At the r2SCAN on r2SCAN+rVV10 geometries level, Zr impurity replacing Hf at the 180° DW on (010) in the polar o-phase (Pca2_1) of Hf0.5Zr0.5O2 (tetragonal distortion pattern retained, polar layers in registry, cations ordered in alternating (001) planes, q = 0, defect at fractional coordinates (0, 0, 0) of the nonpolar parent, 53 Å² of wall per defect, wall migration without O atoms leaving their cation tetrahedra) (remark: not checked against measurements) shows a barrier for the wall to step through the defect (easier direction) of 0.110 eV, a barrier for the wall to step through the defect (harder direction) of 0.139 eV, a highest overall climb for the wall to pass the defect (easier direction) of 0.180 eV, a highest overall climb for the wall to pass the defect (harder direction) of 0.184 eV and a barrier for the same area of wall without the defect of 0.158 eV.